Computed values

BeCdO2 (space group I-42d) (at 6 GPa) was studied in DFT (r2SCAN), where its volumetric change equals -3.829 %.

Within PET-OMat-S (machine-learned potential), Ag2CuAl3 (space group Cmmm) is found to have a ΔHf of -0.04 eV per atom.

Li2PbGeCl6 (space group R3) was studied in DFT-PBEsol, where its effective mass of electrons equals 1.17 m_0.

YHfCu4 (space group P4/mmm) was studied in DFT-PBEsol, where its K0 equals 117 GPa.

L12 Pt3Ga was studied in WC (remark: without LO-TO splitting), where its ω_max(Γ) equals 191 cm⁻¹.

BaCu3In (space group I4mm) (on the lattice of BaAg3In) was studied in hybrid DFT (HSE06), where its N(E) within ~0.2 eV of EF equals 0.347 states/eV per atom.

Within SCAN+rVV10, BaCaB2O5 (space group C2) is found to have an effective mass of electrons of 0.79 m_0.

PbZn4Se3Te2 (space group R3m) was studied in hybrid DFT (HSE06) (remark: doubtful: it includes the strain energy of another functional's geometry), where its ΔHf equals -0.63 eV per atom.

ordered ZnSn0.5Si0.5O3 (space group R3) was studied in r2SCAN+rVV10, where its average volume per atom equals 9.7 A^3/atom.

ordered Cd0.5Hg0.25Zn0.25Se (space group Cm) was studied in SOGGA11 (remark: without LO-TO splitting), where its ω_max(Γ) equals 192 cm⁻¹.

Within DFT (r2SCAN), CuAl2AsTe2 (space group I-4m2) is found to have an average volume per atom of 25.8 A^3/atom.

In3Zn2Sn (space group P4/mmm) was studied in r2SCAN+SOC, where its average volume per atom equals 22.5 A^3/atom.

ordered Cd0.2Hg0.6Zn0.2S (space group R3m) was studied in DFT (r2SCAN), where its effective mass of electrons equals 0.06 m_0.

Sn6STe5 (space group P-3m1) (-3% biaxial strain in the (10-10) plane) was studied in hybrid DFT (HSE06), where its average volume per atom equals 29.6 A^3/atom.

Cs3RbAg2P2 (space group Pm) was studied in PBEsol+D3(BJ), where its effective mass of electrons equals 0.30 m_0.

YZnNiGe2 (space group F222) was studied in DFT-PBEsol, where its N(E) within ~0.4 eV of EF equals 0.242 states/eV per atom.

ordered Cs0.5Rb1.5Te (space group P-4m2) was studied in PET-OMat-S (machine-learned potential), where its average volume per atom equals 55.1 A^3/atom.

Within hybrid DFT (HSE06), Sb2ScAlO6 (space group R3m) (+2.25% shear strain between [1-100] and [0001]) is found to have a theoretical direct gap Eg,dir of 4.463 eV.

Within PET-OMat-S (machine-learned potential), MgZn2S3 (space group Cmc21) is found to have an average κL at 300 K of 12.62 W/(m K) and a direction-averaged lattice contribution to the thermal conductivity at 300 K with every element isotopically pure of 13.02 W/(m K).

Within rVV10, AgAuN4Te2 (space group P-1) (remark: doubtful) is found to have a hole conductivity effective mass (directional harmonic mean) of 2.170 m_0.

ordered Sn0.8Ge0.2Te (space group R-3m) was studied in GAM (remark: doubtful), where its effective mass of electrons equals 0.14 m_0.

Within PET-OMAD-S (machine-learned potential), Be3CdTe4 (space group P-43m) (on the lattice of Be3ZnTe4) (remark: without LO-TO splitting) is found to have an ω_max(Γ) of 501 cm⁻¹.

CdBi3N (space group Pm-3m) was studied in LDA (VWN), where its N(E) within ~0.2 eV of EF equals 0.561 states/eV per atom.

Ca4H6BrCl (space group C2/m) (-0.75% biaxial strain in the (010) plane) was studied in HLE16, where its theoretical direct gap Eg,dir equals 2.252 eV.